Simulation summary

compound; space group; case; method; remark; result
Ba2SeH2; P-3m1; -; GGA-PBEsol; -; static relative permittivity 10.6
ordered Sc0.25Al0.75N; R3m; -0.75% biaxial strain in the (0001) plane; HSEsol; -; calculated electronic band gap 4.08 eV
Bi3Sn4Cs; P4/mmm; -; HSE; -; cell volume per atom 37.5 Å3/atom
zinc-blende GeC; F-43m; -; optB86b-vdW; -; calculated electronic band gap 1.65 eV
Ge3S2BrCl; Cm; -; GGA-PBEsol; -; hole effective mass (harmonic mean over directions) 0.197 mₑ
SnC; P42/mnm; -; r²SCAN+D3(BJ)-ATM; doubtful; static relative permittivity 12.4
Rb4HgP2; R-3m; -; BEEF-vdW; -; formation energy per atom -0.33 eV per atom
Sb3GaS4Te2; Cm; -; r²SCAN; without LO-TO splitting; ω_max(Γ) 359 cm^-1
Mg2Cd5Se2Te5; R3m; -; mBEEF; doubtful: it includes the strain energy of another functional's geometry; formation energy per atom -0.74 eV per atom
GaCuMo4; I422; on the lattice of Ta4CuGa; TM; -; density of states within about 0.2 eV of the Fermi energy 0.679 states/eV per atom
Mg3Ba2Ge; R-3m; -; PET-MAD-S 1.6 (machine-learned potential); -; formation energy per atom -0.23 eV per atom
ZnMgGeS4; I-4; +2.4% uniaxial strain along [110], other dimensions held; r²SCAN; -; "mean nearest-neighbour distance 2.284 Å; distance from zinc to the closest atom in its first coordination shell 2.342 Å; largest Zn–ligand distance in the first coordination shell 2.344 Å"
NiCu2SiO4; P2/m; +1.6% uniaxial strain along [001]; r²SCAN+SOC; -; "maximum local spin moment 1.616 Bohr magnetons; maximum absolute local orbital moment 0.078 Bohr magnetons"
Bi2SO6; Ccce; -; r²SCAN; doubtful: two programs disagree under PBEsol; hole effective mass (harmonic mean over directions) 1.665 mₑ
RuNiSrSiGe; C2221; -; vdW-DF-cx; doubtful: it includes the strain energy of another functional's geometry; formation energy per atom -0.57 eV per atom
rock-salt SrS; Fm-3m; -; r²SCAN; -; "arithmetic mean of the Voigt and Reuss shear moduli 35.15 GPa; isotropic Young's modulus in the Voigt–Reuss–Hill (VRH) scheme 86.20 GPa; c11 119.8 GPa; c12 18.86 GPa; c44 27.50 GPa; Γ-point frequency of the computational cell's topmost phonon branch 221.2 cm^-1"
RuLaBa2O6; P-1; at 16 GPa; r²SCAN; not the ground state; total magnetic moment per atom 0.30 Bohr magnetons per atom
ordered ZnS0.25Se0.25Te0.5; I-42m; -; HSE; -; "crystal density 5.189 g/cm3; mean nearest-neighbour distance 2.468 Å; a-axis lattice constant 5.866 Å; lattice parameter c 11.68 Å; avg. distance from Zn to its 4 NNs 2.539 Å"
BaSrGe; F-43m; -; HSE12; -; calculated electronic band gap 0.73 eV
Mg5ZnS2Te4; P3m1; +1.2% biaxial strain in the (0001) plane; HSE; -; calculated electronic band gap 2.54 eV
Hg3As2Cl2; P-1; -; vdW-DF3-opt2; -; cell volume per atom 28.7 Å3/atom
Cu3Zr2Si; R-3m; -; PBEsol+SOC; doubtful: a missing or small moment may come from starting with too little spin, or none; total magnetic moment per atom 0.00 Bohr magnetons per atom
RuSc2PbO6; R3; +2% biaxial strain in the (0001) plane; SevenNet-l3i5 (machine-learned potential); -; cell volume per atom 13.2 Å3/atom
Sc2CuAgSe4; I-42m; -; AM05; -; cell volume per atom 25.2 Å3/atom